surface reaction RhCl(CO)₂* + Si* ⟶ Rh(CO)₂* + SiCl* on the Rh(100) slab / rev-vdW-DF2 (remark: a lower path, on which other bonds change too, may exist) / stretched Rh-Cl bond length in the TS geometry (bond breaking): 2.33 Å / d(Cl–Si) at the transition state for the incipient bond: 3.16 Å / ν‡ (magnitude of the imaginary frequency, fixed slab): 60 cm^-1 / q_ads(TS), net Bader charge: 0.45 e / ZPE correction to Ea,fwd: 0.00 eV